First-principles data

Ni₄PtFeMn₄ (space group No. 99); HISS; magnetization M: 2.3 μB per atom